Q: What does rev-vdW-DF2//r²SCAN+rVV10 give for SiF$_4$ on hydroxyl-covered β-Ga$_2$O$_3$(010), terminal OH density 5.8 nm⁻², bridging OH density 5.8 nm⁻² (adsorbed as the whole molecule, 0.73 per square nanometre) (remark: not checked against measurements; a bond of the surface opens)?
A: The adsorption energy E$_{ads}$ (negative = exothermic) is -1.68 eV.

Task: estimate the r²SCAN+rVV10//rev-vdW-DF2 result for Pt(CH3)2(CO)2 adsorbed on Si-terminated PtSi(011) (axes b < a < c) precovered with 5.7 I per nm² (1.58 nm² cell) (remark: the same calculation in rev-vdW-DF2 missed its lab check on clean surfaces; the surface itself rearranges).
Answer: E$_{ads}$ (negative if bound) -0.53 eV

Task: estimate the RPBE//rev-vdW-DF2 result for RuF5 on Ru(0001) with 4.9 preadsorbed C2H5 per nm² (1.02 nm² of surface per periodic cell) (remark: the same calculation in rev-vdW-DF2 missed its lab check on clean surfaces; the layer rearranges into a higher form than its reference, and a lower one may exist; the layer has a lower arrangement that the search missed; the search may have missed a lower arrangement of the layer).
Answer: E$_{ads}$ (negative if bound) -2.09 eV and shift in adsorption energy vs. the clean surface (positive if weaker) 0.73 eV

Q: What does optB88-vdW//rev-vdW-DF2 give for Al(CH$_3$)$_2$Cl on Al/Rh-terminated RhAl(110) in the presence of preadsorbed PF$_3$ (3.0 × 10¹⁴ cm⁻²) (slab area 1.01 × 10⁻¹⁴ cm² per cell) (remark: the same calculation in rev-vdW-DF2 missed its lab check on clean surfaces)?
A: The E$_{ads}$ (negative if bound) is -1.40 eV and the shift in adsorption energy vs. the clean surface (positive if weaker) is 0.17 eV.